Simulation summary

We ran PW6B95-D3(BJ)//ωB97X-D3(BJ) on the gas-phase protolysis HfI4 + (CH3)3CNH2 → Hf((CH3)3CNH)I3 + HI (remark: the same calculation in ωB97M-V missed its lab check on activation energies) and found that its 298 K activation enthalpy for the singlet channel measured from the separated-reactant asymptote is 48.0 kJ/mol.

We ran PW6B95-D3(BJ)//ωB97X-D3(BJ) on the gas-phase metathesis SiH(CH3)2(N(CH3)2) + SiH4 → SiH2(CH3)(N(CH3)2) + SiH3CH3 (remark: not checked against measurements) and found that its 298 K activation enthalpy for the singlet channel measured from the separated-reactant asymptote is 242.1 kJ/mol.

We ran PBE0-D3(BJ)//ωB97X-D3(BJ) on the SiH3N(CH2)(CH3) + OH abstraction channel of the gas-phase O + SiH3N(CH3)2 reaction (remark: the same calculation in ωB97M-V missed its lab check on activation energies) and found that its activation enthalpy at 298 K relative to the separated reactants on the triplet surface is -25.3 kJ/mol.

When Co(tmeda)Cl2 + OH → Co(CH3N(CH2)CH2CH2N(CH3)CH3)Cl2 + H2O in the gas phase (tmeda: tetramethylethylenediamine) is calculated with r2SCAN-D4//ωB97X-D3(BJ) (remark: the same calculation in ωB97M-V missed its lab check on activation energies; spin-contaminated; a far lower saddle may exist), the activation enthalpy at 298 K relative to the separated reactants on the triplet surface is -106.1 kJ/mol.